PBEsol + transition-state theory with r2SCAN vibrations run on Si vacancy on the Si/W-terminated (110) surface of C11b WSi2, ideal, unreconstructed surface (remark: the same calculation in r2SCAN missed its lab check on pure metals' adatoms; this ideal face wouldn't be stable in equilibrium) finished: log10 D of the defect itself, not weighted by its concentration, in cm²/s at 300 °C across [-110] = -8.0
r2SCAN + transition-state theory with r2SCAN vibrations run on moly disilicide [I4/mmm], Mo–Si vacancy pair (remark: this method missed its lab check on diffusion in compounds; a lower path may exist; uses lower magnetic states in which it wasn't relaxed; an unusually large prefactor, for which the harmonic approximation is untested) finished: log₁₀(Dd / cm² s⁻¹) of the defect itself at 300 °C, perpendicular to the c axis = -36.0